{"compound": "Mg2VB4(0001) slab", "space_group": "R-3m", "method": "r²SCAN", "surface energy σ [J/m2]": 1.02}
{"compound": "La4Sc4PS10Cl", "space_group": "P1", "system": "(100) surface", "method": "r²SCAN", "surface energy σ [J/m2]": 0.76}
{"compound": "ZrIr(010) slab", "space_group": "Cmcm", "method": "r²SCAN", "surface energy σ [J/m2]": 1.80}
{"compound": "Gd7HfV7SiO32(010) slab", "space_group": "Fmm2", "method": "r²SCAN", "surface energy σ [J/m2]": 0.66}